Calculated properties

When the band of the Si-O stretch of OH bonded to Si (mixed with the bend of OH bonded to Si; motion of the slab's own bonds; the lower in wavenumber of 2 such; 2 modes per cell) at the reacting site after the step O-HfBr3* + H2O → O-HfBr2(OH)* + HBr (earlier: HfBr4 binds at O-H and loses Br as HBr) on α-cristobalite SiO2(101) with 4.9 single silanols per nm² (1.6 nm² cell) is calculated with DFT-PBEsol (remark: the product may have lower forms), the mean length of the stretching bonds is 1.647 Å.